First-principles data

compound, case, functional, remark, result
bare monoclinic ZrO2(-111), "C atom (in C2H6N; bonded to 3 H and N; C-N 1.43 Å) of reacted Zr(NMe2)4 (split into C6H18N3Zr (on O and Zr) and C2H6N (on Zr)), coverage 0.75 per nm²", r²SCAN ΔSCF on r²SCAN+rVV10 geometries, "its lab check passed, but had no case like this; other products may be lower", "E_B(C 1s) (adsorbate-free surface E_vac = 0, calibrated to one experimental line) 290.35 eV"
V_O near the interface of amorphous HfO2 deposited on monolayer WSe2, "2.0 Å into the amorphous HfO2 from interface 1, total charge 0, reaction: the O vacancy + H2 → 2 H on its cations", RPBE, "one path at one site in one model; the start was held apart, and is no minimum; the H2 is bound to the site; not checked against measurements", relative energy of the initial state (zero: separated neutral site and H2 gas molecule) 0.29 eV
amorphous InGaZnO4 of low density (4.75 g/cm³), "O atom (bonded to 1 In, 1 Ga and 1 Zn; 2.74 Å from the defect) at interstitial H (charge +1; as a hydroxyl; nearest metals In at 2.5 Å, In at 2.6 Å, In at 2.7 Å, Zn at 2.9 Å and Ga at 3.2 Å)", r2SCAN meta-GGA, "not checked against measurements; a learned potential made the glass; without the cell's charged background, about 0.2 eV higher per unit of positive charge; with the core hole its sign may differ", O 1s XPS binding energy shift (initial-state approximation) referenced to the mean of all O sites in the defect-free film 0.58 eV; initial-state O 1s core-level binding energy shift relative to the same atom in the defect-free structure 0.14 eV
"amorphous HfO2 after F-for-OH substitution at 3.3 nm⁻², from an initial OH coverage of 6.7 nm⁻²", "reaction OH(surface) + 1/2 F2(g) → F(surface) + 1/2 O2(g) + 1/2 H2(g), 1.20 nm^2 surface supercell", rev-vdW-DF2//r²SCAN+rVV10, "not checked against measurements; a rebuilt layer, which a real surface needn't reach; one patch of a glass that a learned potential made", "integral reaction energy at this coverage, averaged from zero coverage -0.79 eV"
gas-phase dissociative ionization e⁻ + As(iPr)Cl2 → As(iPr)Cl⁺ + Cl + 2 e⁻, -, r²SCAN-D4//ωB97X-D3(BJ), not checked against measurements, thermochemical threshold E_th(0 K) 11.25 eV
amorphous TaC with one added Ta atom, "seeded in the largest open-volume sites and relaxed, site-averaged", r2SCAN meta-GGA, this method missed its lab check; a learned potential made the glass; the glass settled further at some sites; some hops don't start from their lowest state; single hops understate the barrier to diffusion, minimum migration energy for one hop 1.71 eV; E_sol at the TS of the minimum-barrier hop (vs. bulk Ta) 0.88 eV
bare Cu(111) slab, "surface Cu atom (bonded to 9 Cu, and to Ge of the adsorbate; level with the adsorbate-free surface's top heavy atom) beside reacted Ge2H6 (split into Ge2H5 (on Cu) and H (on Cu)), at a coverage of 1.14/nm²", r²SCAN ΔSCF on r²SCAN+rVV10 geometries, "its lab check passed, but had no case like this; other products may be lower", "Cu 2p3/2 BE (vs. E_F, one-point calibration to experiment) 932.74 eV; XPS chemical shift of Cu 2p3/2 from the substrate component -0.06 eV; Cu 2p3/2 XPS shift due to initial-state effects, measured from the substrate's own peak -0.13 eV; core-hole screening contribution to the Cu 2p3/2 BE shift relative to the substrate signal 0.07 eV"
gaseous GeCl2(OtBu), name: (tert-butoxo)dichlorogermanium, PBE0-D3(BJ)//ωB97X-D3(BJ), not checked against measurements, vertical IP 8.81 eV; EA_vert 2.29 eV; adiabatic electron affinity EA_ad 3.31 eV; vertical detachment energy of the anion 4.13 eV